r²SCAN+rVV10 gives Sr6RhBi2 (P21/c) a nearest neighbours (Sr–Rh) of 2.88 Å and a nearest neighbours (Sr–Bi) of 3.40 Å.
r²SCAN+rVV10 predicts that N8H20P4O12 (P-1, triclinic) has a nearest neighbours (N–H) of 1.02 Å and a nearest neighbours (P–O) of 1.48 Å.
r²SCAN predicts that MgGdB5O10 (P21/c, monoclinic) has a nearest neighbours (B–O) of 1.34 Å, a nearest neighbours (Mg–O) of 2.06 Å and a nearest neighbours (Gd–O) of 2.30 Å.
r²SCAN gives La2NiGa6 (Fm-3m) a nearest neighbours (Ni–Ga) of 2.51 Å and a nearest neighbours (La–Ga) of 3.16 Å.
r²SCAN+rVV10 gives InNa2RbBr6 (R3, rhombohedral) a nearest neighbours (In–Br) of 2.70 Å, a nearest neighbours (Na–Br) of 2.87 Å and a nearest neighbours (Rb–Br) of 3.26 Å.
r²SCAN+rVV10 gives AlRb3As2 (Ibam, orthorhombic) a nearest neighbours (Al–As) of 2.54 Å, a nearest neighbours (Rb–Rb) of 3.36 Å and a nearest neighbours (Rb–As) of 3.38 Å.
r²SCAN predicts that Pa2BaN4 (Fd-3m, cubic) has a nearest neighbours (Pa–N) of 2.31 Å and a nearest neighbours (Ba–N) of 2.66 Å.
r²SCAN predicts that Hg3Th (P63/mmc, hexagonal) has a nearest neighbours (Hg–Hg) of 3.13 Å and a nearest neighbours (Th–Hg) of 3.21 Å.